Simulation summary

DFT-r2SCAN run on R-phase NiTi (space group P3̄), +1% uniaxial deformation along [0001] finished: average DOS within approximately ±0.4 eV of the Fermi level = 1.068 states/eV per atom, strain energy Es = 0.348 meV/atom, σ_uniaxial (tensile > 0) = 0.891 GPa